DFT results

Formula & Space group & System & Theory & Remark & Result \\
\hline
defect chalcopyrite ZnGa$_2$S$_4$ & - & H interstitial & r²SCAN with HSE06 band edges & - & transition level above valence band (+1/-1) 2.55 eV; transition level below conduction band (+1/-1) 0.99 eV \\
Tl$_3$Cu$_3$Ta$_2$S$_8$ & C2 & - & r²SCAN+rVV10 with HSE06 band edges & only lower bounds & p type limit above valence band 0.24 eV; n type limit below conduction band 0.67 eV \\
OsSbSe & P2$_1$/c & Os vacancy, in the growth that favours it most & r²SCAN with HSE06 band edges & further charges may be stable & formation energy with Fermi level in mid gap 2.14 eV \\
CaZr$_{0.125}$V$_{0.875}$O$_3$ & Pnma & random solid solution & r²SCAN+U & - & formation energy -3.0 eV/atom \\
Fr$_2$ZrW$_3$O$_{12}$ & C2 & - & r²SCAN+U & - & formation energy -2.6 eV/atom \\
(0 1 1)-oriented K$_2$OsCOBr$_5$ surface & Pnma & O termination above KBr, from the bulk band edges & HSE06 & - & electron affinity 4.6 eV \\
YSc$_5$N$_6$ & C2/m & substitutional C on the N site, site 4i at 0.26 0 0.74 & r²SCAN with HSE06 band edges & - & transition level above valence band (0/-1) 0.42 eV; transition level below conduction band (0/-1) 0.53 eV \\
FeNi$_8$ & I4/mmm & dilute Si impurity & r2SCAN & it replaces Fe; with a chemical potential of -0.54 eV for the replaced atom & heat of solution from its element -1.46 eV \\